Calculated properties

Al3InN4 in Pm-3m | HSE06 hybrid DFT | density: 5.488 g/cm^3 | average nearest-neighbor distance: 2.120 Å | lattice parameter a: 4.239 Å | mean bond length at the In site for 6-fold coordination: 2.120 Å | mean bond length at the Al site for 6-fold coordination: 2.120 Å
Hf2 N5 Nb1 Zr2 in C2, #5, Na dopant on a Zr site (Na_Zr) (site 1 of 2), on 1 of 6 sublattice sites | rev-vdW-DF2 (remark: doubtful: it includes the strain energy of another functional's geometry) | substitution energy: 2.0 eV